An In atom (bonded to 6 O; to 5 O without the defect; 3.66 Å from the defect) at interstitial H (charge -1; as a hydroxyl; nearest metals Zn at 2.5 Å, Zn at 2.6 Å, Ga at 2.7 Å, Zn at 2.8 Å and Ga at 3.2 Å) in amorphous InGaZnO4 quenched at 3 K/ps was studied in r2SCAN (remark: such values missed their lab check, which had only other elements; a learned potential made the glass; metals trap two of the electrons, and in HSE06 such forms are almost never as stable as charge +1; includes a lasting rearrangement of the glass), where its quadrupole coupling constant C_Q of ¹¹⁵In equals 234 MHz and its EFG tensor asymmetry equals 0.65.
The P(Si)–V(Si) pair in beta-trisilicon tetranitride (charge -3, atom: P with 4 N at 1.50 to 1.72 Å, part of the defect) was studied in r2SCAN, where its ground-state q_Bader(P) equals 3.43 e.